## freestanding (010)-oriented HfO$_2$ thin film 7 cation layers thick, cut from the ferroelectric orthorhombic Pca2_1 phase, without surface passivation, polar axis along [001]
PBEsol on r²SCAN+rVV10 geometries results
remark: not checked against measurements
surface energy (mean of both faces): 2.00 J/m2
energy relative to the bulk monoclinic (P21/c) phase: 528.4 meV per cation
energy of the crystal that it was cut from relative to the bulk monoclinic (P21/c) phase: 60.0 meV per cation
magnitude of the difference between its faces' vacuum levels: 0.18 eV

## antipolar Pbca ZrO$_2$ (100) slab in vacuum (6 cation layers), 10.1 × 5.3 × 5.1 Å cell setting, +3% equibiaxial strain, adsorbate-free
one-shot HSE06 on r²SCAN+rVV10 orbitals and geometries results
remark: not checked against measurements; it may have no barrier to the lower form; only metastable
surface energy (mean of both faces, relative to the equally strained crystal): 1.56 J/m2
energy relative to the bulk monoclinic (P21/c) phase without strain: 600.1 meV per cation

## free-standing (001) slab of monoclinic (P21/c) Hf$_{0.5}$Zr$_{0.5}$O$_2$ with 6 cation layers, alternating Hf and Zr planes, -1.5% biaxial strain, clean surfaces
one-shot HSE06 on r²SCAN+rVV10 orbitals and geometries results
remark: not checked against measurements
surface energy (mean of both faces, relative to the equally strained crystal): 1.48 J/m2
energy relative to the bulk monoclinic (P21/c) phase without strain: 415.3 meV per cation
energy of the equally strained crystal that it was cut from relative to the bulk monoclinic (P21/c) phase without strain: 18.2 meV per cation